Calculated properties

crystal  space group  system  functional  remark  result
LuPdAl  P-62m  -  PBEsol  -  cell volume per atom 18.5 Å³ per atom
CuHg2AlSe4  I-4  -  r2SCAN  -  unit cell dimension a 5.918 Å; unit-cell edge length c 11.54 Å; mass density 6.634 g/cm3; mean nearest-neighbor separation 2.478 Å; mean bond length at the Hg site for 4-fold coordination 2.690 Å
InAu$_{3}$Sn(100) slab  Pmmn  7.4-Å-thick slab  PBEsol  -  work function 4.36 eV
scheelite-type barium molybdate  -  Cd$_\text{Mo}$, on 1 of 4 sublattice sites  SCAN  -  total magnetic moment per cell 4 Bohr magnetons; largest on-site spin moment 0.752 Bohr magnetons
MgAl$_{2}$Se$_{4}$  R-3m  two-dimensional structure, 2L  r2SCAN+D4  -  ionization energy 5.18 eV
H2CuFe2As2O10  P-1  neutral O vacancy (next to 1 As and 1 Fe), 34-atom cell, from the pure elements  PBEsol  not the ground state; doubtful  E$_{f}$ 2.15 eV
BiInTe$_{3}$  P2$_{1}$/m  two-dimensional structure, 1 ML  PBEsol+D3  -  electron affinity χ 4.68 eV
Nb$_{5}$Ir$_{7}$  Pmm2  Ag$_\text{Ir}$ (site 5 of 5), on 1 of 14 sublattice sites  PBEsol  -  near-Fermi-level density of states (DOS, window half-width ≈ 0.4 eV) 0.812 states/eV per atom